Calculated properties

Crystal  Space group  System  Functional  Remark  Result
Si-doped polar orthorhombic (Pca2_1) HfO2 with Si on 6.25% of the cation sites and uncompensated vacancies on 1.56% of the O sites  -  zero stress, one Hf30Si2O63 SQS supercell, coherent switching, oxygen moving across the cation planes, Pbcm pathway  HSE06 on r2SCAN+rVV10 geometries  not checked against measurements  ferroelectric switching energy barrier 212.7 meV per formula unit
ferroelectric orthorhombic HfO2  -  complex of an interstitial H atom and the O self-interstitial (H_i–O_i), charge 0, spin 1/2, about C1 symmetry, nucleus: O with 2 O at 2.05 to 2.29 Å and 3 Hf at 2.08 to 2.22 Å, part of the defect and with the most spin  r2SCAN on HSE06 geometries  this charge is never the stable one; the electron may be partly the host's own; in a test radical the isotropic part was over 25% off the all-electron value  isotropic hyperfine interaction with the oxygen-17 nucleus -82.9 MHz; electron–nuclear dipolar coupling constant T for ¹⁷O (A∥ = A_iso + 2T) -86.8 MHz
gaseous SbHMe⁻  -  singlet, anion of: hydrido(methyl)antimony  ωB97X-D3(BJ)  -  Sb–H distance (center to ligand) 1.726 angstrom; distance between Sb and C 2.203 angstrom; angle between the Sb–C and Sb–H bonds 93 deg
pristine monoclinic ZrO2(-111)  -  surface Zr atom (bonded to 6 O, and to Cl of the adsorbate; 1.4 Å below the adsorbate-free surface's top heavy atom; one of 2 alike) beside reacted AlCl3 (split into AlCl2 (on O and Zr) and Cl (on Zr)), surface coverage 0.75 nm⁻²  HSE06 ΔSCF on r2SCAN+rVV10 geometries  its lab check passed, but had no case like this; its calibration, in a metal, may not carry over; other products may be lower; less sure for a transition metal in a compound  Zr 3d5/2 core-level binding energy (CLBE, from the surface's pre-adsorption vacuum level, aligned to one measured peak) 186.78 eV
Ga5Zr3  Cmcm  r2SCAN-relaxed structure, b < a < c  PBEsol + Boltzmann transport with a constant relaxation time  the same calculation in r2SCAN missed its lab check on Hall coefficients for a constant mean free path  ordinary Hall effect (OHE) coefficient in a weak a-axis magnetic field at 295 K (negative for electrons) 6.39 ×10⁻¹⁰ m³/C; weak-field ordinary Hall coefficient at 295 K with the magnetic field along the b axis 3.92 ×10⁻¹⁰ m³/C; ordinary weak-field Hall coefficient at 295 K with the field along the c axis (negative for electron-like carriers) 4.13 ×10⁻¹⁰ m³/C; ordinary Hall effect (OHE) coefficient averaged over orientations at 295 K (weak field, negative for electrons) 4.81 ×10⁻¹⁰ m³/C
gas-phase ion-pair formation e⁻ + ZnMe(NSi2H6) → ZnMe⁺ + NSi2H6⁻ + e⁻  -  -  CCSD(T)//ωB97X-D3(BJ)  not checked against measurements  0 K thermochemical limit for the reaction 8.53 eV
conversion of adsorbed CH2CHCHCH2 and adsorbed oxygen into adsorbed CH2CHCCH2 and adsorbed OH on Rh(211)  -  -  r2SCAN+rVV10//rev-vdW-DF2  not checked against measurements; the slab's lower magnetic state isn't used  reaction energy with each species adsorbed separately 0.32 eV
bare W(110)  -  inhibitor layer of 1-octanethiol (bound by OctSH → C8H17S* + ½ H2), 1.48 nm² cell  rev-vdW-DF2//r2SCAN+rVV10  r2SCAN+rVV10 missed its lab check on layers' densities and losses  reaction energy per newly adsorbed molecule as the surface density rises from 4 to 4.7 molecules/nm² -1.90 eV; reaction energy per newly adsorbed molecule as the surface density rises from 4.7 to 5.4 molecules/nm² -2.27 eV; reaction energy per newly adsorbed molecule as the surface density rises from 5.4 to 6.1 molecules/nm² -3.14 eV; reaction energy per newly adsorbed molecule as the surface density rises from 6.1 to 6.7 molecules/nm² 1.92 eV
alpha-quartz SiO2  P3221  complex of a P-on-Si substitution and an O vacancy (P_Si–V_O), total magnetic moment 0 μB for q = +3 and 1 μB for q = +2, metastable configuration at q = +2  HISS  it has rearranged away from the named sites; the pair isn't bound at some charges; an unsure charge correction; such values missed their lab check  E_em^vert (e⁻ capture, initial q = +3) 2.41 eV; vertical optical transition energy for electron ionization at q = +2 7.23 eV; vertical PL energy, valence band hole captured by the defect at q = +2 1.74 eV; vertical photoionization energy for hole emission from charge state +3 6.56 eV
Hf  P63/mmc  1/3[1-100](0001) slip, 2% in-plane biaxial compression  PBEsol on r2SCAN geometries  not checked against measurements  unstable stacking energy, atoms relaxed only perpendicular to the fault plane 400 mJ/m²; generalised stacking fault energy at complete slip, with relaxation restricted to the normal direction 311 mJ/m²
initially bare Al(110), after adsorbing 13.3 N per nm²  -  0.90 nm² cell  r2SCAN+rVV10  a rebuilt layer, which a real surface needn't reach; from a provisional projection  average N–Al ICOHP of added N bonded to 3 Al -6.75 eV; ICOBI_avg (N–Al) for added N with 3 N–Al bonds 0.82
gas-phase reaction MoEt6 + NH3 → MoEt5(NH2) + C2H6  -  -  ωB97M-V//PBE0-D3(BJ)  not checked against measurements  reaction enthalpy change, ΔH_rxn (298 K) -99.5 kJ mol⁻¹; ΔG_r at 298 K and 1 bar -94 kJ mol⁻¹; ΔG_r at 500 K and 1 bar -93 kJ mol⁻¹; ΔG_r at 700 K and 1 bar -92 kJ mol⁻¹